PBE+D3(BJ) gives trigonal TaSSe [P-3m1] (P-3m1 site ordering, fraction of unlike pairs = 25%) (remark: doubtful) a density of states within about 0.4 eV of the Fermi level of 0.639 states/eV per atom. DFT (r2SCAN) gives Li2PbGeS4 [P-421m] a density of states within about 0.4 eV of the Fermi level of 0.201 states/eV per atom and an energy relative to the I-42m order of 295.2 meV/atom. DFT (PBE) gives cubic WHfC2 [Fd-3m] a density of states within about 0.4 eV of the Fermi level of 0.332 states/eV per atom. WC predicts that orthorhombic W3TaSi8 [Pmmm] (+3% biaxial strain parallel to (001)) has a density of states within about 0.4 eV of the Fermi level of 0.226 states/eV per atom. SCAN predicts that tetragonal Nb5Ge3 has a density of states within about 0.4 eV of the Fermi level of 0.400 states/eV per atom. DFT (PBEsol) predicts that orthorhombic TaHfN2 [Amm2] ([001] axis strained by +3%, remaining dimensions unchanged) has a density of states within about 0.4 eV of the Fermi level of 0.323 states/eV per atom, an energy relative to the unstrained cell of 16.76 meV/atom and a uniaxial stress, positive in tension of 15.98 GPa. optB88-vdW predicts that orthorhombic VMo3Se8 [Pmm2] has a density of states within about 0.4 eV of the Fermi level of 0.303 states/eV per atom. DFT (PBE) predicts that monoclinic PtTi3Si4 [P21/m] (uniaxial [100] strain of +2.4%) has a density of states within about 0.4 eV of the Fermi level of 0.524 states/eV per atom, an energy relative to the unstrained cell of 1.905 meV/atom and a uniaxial stress, positive in tension of 1.718 GPa. DFT-LDA gives trigonal Ge2Si5C5 [P3m1] (at 1 GPa) a density of states within about 0.4 eV of the Fermi level of 0.207 states/eV per atom. DFT (r2SCAN) predicts that HfZr3Se8 [Pmmm] (remark: doubtful) has a density of states within about 0.4 eV of the Fermi level of 0.288 states/eV per atom. DFT (PBE) gives TiTa5C6 [P-3m1] a density of states within about 0.4 eV of the Fermi level of 0.314 states/eV per atom. DFT (PBE) gives orthorhombic NiCo4Si10 [Immm] (applied [100]–[001] shear of +5.4%) a density of states within about 0.4 eV of the Fermi level of 0.280 states/eV per atom, an energy relative to the unstrained cell of 5.461 meV/atom and a shear stress of 2.547 GPa.